Computed values

| Crystal | Symmetry | Method | Average volume per atom [Å³/atom] |
|---|---|---|---|
| ordered Mg₀.₈₇₅Cd₀.₁₂₅ | P-6m2, #187 | r2SCAN | 22.0 |